First-principles data

transition-state theory on r²SCAN+rVV10 (no better than guessing on published processes) predicts that the initial uptake of HfCl4 after the inhibitor bis(dimethylamino)dimethylsilane (100 Pa; a full layer wherever it stays) on bare W(110) versus amorphous Si$_3$N$_4$ with 4.3 NH$_2$ and 4.3 NH per nm² (precursor at 10 Pa) (remark: this method missed its lab check on sticking probabilities; first steps on ideal surfaces, not a film's selectivity; one patch of a glass that a learned potential made; the slab has a lower form; this approach missed its lab check on selectivity; uptake on Si3N4 may be too high; uptake on W(110) is rough) has a log10(R_W(110)/R_Si$_3$N$_4$) for uptake at 150 °C of -3.5.